Computed values

## N on O's site in amorphous Ga-Zn oxide (Ga:Zn = 2:1), mean over sites
DD-PBE0 results
remark: a learned potential made the glass; not checked against measurements, and a related check on crystals missed
O vacancy filling energy relative to ½N$_{2}$ (q = 0 empty, q = -1 filled, E$_{F}$ at the CBM, negative if exothermic): -1.30 eV
O vacancy filling energy relative to ½N$_{2}$ (q = +2 empty, q = -1 filled, E$_{F}$ at the CBM, negative if exothermic): -3.35 eV